{"compound": "WCl5 adsorbed on Si0.5Ge0.5(100)-(2×1), with one H on each dimer atom", "system": "coverage 0.82 per nm², intact", "method": "RPBE-D3//r²SCAN+rVV10", "remark": "not checked against measurements; one random arrangement of the alloy", "electronic adsorption energy ΔE_ads, exothermic negative [eV]": -0.90}
{"compound": "SiH3CH3 on the Sc/Si-terminated ScSi(010) surface (c < a < b setting)", "method": "RPBE//rev-vdW-DF2", "remark": "the same calculation in rev-vdW-DF2 missed its lab check", "adsorbate binding energy (negative = attractive) [eV]": -0.48, "ΔE_f (vs. CH4(g), SiH4(g), H2(g)) [eV]": -0.15}
{"compound": "Cl atom adsorbed on Mo(321) at a Cl precoverage of 9.0 nm⁻²", "system": "1.11 nm² cell", "method": "r²SCAN+rVV10//rev-vdW-DF2", "remark": "the same calculation in rev-vdW-DF2 missed its lab check on clean surfaces; the layer rearranges into a higher form than its reference, and a lower one may exist", "adsorbate binding energy (negative = attractive) [eV]": -3.40, "coverage-induced change in adsorption energy from the clean surface (positive if weaker) [eV]": 1.49}
{"compound": "BCl3 adsorbed on Si(111), with one Cl on each top Si atom", "system": "coverage 0.87 per nm², intact", "method": "r²SCAN+rVV10", "remark": "not checked against measurements", "electronic adsorption energy ΔE_ads, exothermic negative [eV]": -0.28}
{"compound": "MeSH adsorbed on amorphous HfO2 with 6.7 OH per nm²", "system": "coverage 0.84 per nm², intact", "method": "rev-vdW-DF2//r²SCAN+rVV10", "remark": "not checked against measurements; one small patch, and a learned potential made the glass", "electronic adsorption energy ΔE_ads, exothermic negative [eV]": -0.75}
{"compound": "Hf(OiPr)4 adsorbed on amorphous Si3N4 with 4.3 NH2 and 4.3 NH per nm²", "system": "coverage 0.43 per nm², intact", "method": "r²SCAN+rVV10", "remark": "not checked against measurements; partly dissociated, with a bond stretched by over 18%; one small patch, and a learned potential made the glass; counts from the monomer, though the vapour can be largely dimers; the surface is metastable, as it has a lower form; a bond of the surface opens", "electronic adsorption energy ΔE_ads, exothermic negative [eV]": -1.99}
{"compound": "octafluorocyclobutane adsorbed on hydroxylated wurtzite ZnO(10-10), with 3.0 terminal OH, 3.0 bridging OH and 3.0 H2O per nm²", "system": "coverage 0.75 per nm², intact", "method": "RPBE-D3//r²SCAN+rVV10", "remark": "not checked against measurements", "electronic adsorption energy ΔE_ads, exothermic negative [eV]": -0.29}
{"compound": "Ga2Cl6 adsorbed on the hydroxylated (0001) surface of α-Al2O3, with 15.3 bridging OH groups per nm²", "system": "coverage 0.73 per nm², intact", "method": "ωB97M-V//r²SCAN+rVV10", "remark": "not checked against measurements; partly dissociated, with a bond stretched by over 18%; at best metastable, as a reacted form is lower in r2SCAN+rVV10", "electronic adsorption energy ΔE_ads, exothermic negative [eV]": -2.63}